ωB97M-V//ωB97X-D3(BJ) predicts that the gas-phase oxidative addition Cu(hfac) + Si2H6 → Cu(SiH3)2(hfac) (hfac: hexafluoroacetylacetonate) (remark: this method missed its lab check on transition metals' reaction enthalpies; the bond is only partly broken in the product) has a Gibbs energy of reaction at 100 °C and 1 bar of -20.8 kJ/mol, a Gibbs energy of reaction at 200 °C and 1 bar of -4.0 kJ/mol, a Gibbs energy of reaction at 300 °C and 1 bar of 12.8 kJ/mol and a Gibbs energy of reaction at 400 °C and 1 bar of 29.5 kJ/mol.